Simulation summary

rev-vdW-DF2 predicts that the reaction AlH2(Me-amd)* → AlH2* + Me-amd* on Al-terminated θ-CuAl2(001) (Me-amd: N,N'-dimethylacetamidinate) (remark: DFT didn't follow the whole path) has a Al-N distance in the transition state (breaking bond) of 3.01 Å, a magnitude of the transition state's imaginary frequency (rigid slab) of 68 cm-1, a net Bader charge on the adsorbate in the transition state of -1.58 e and a zero-point correction to the forward barrier of 0.00 eV.